Simulation summary

* trigonal Ga$_2$In$_4$Se$_5$S [P3m1], neutral missing In atom (site 3 of 4), relative to the pure elements, supercell of 36 atoms: MS1 (remark: doubtful: it includes the strain energy of another functional's geometry) defect formation energy 2.45 eV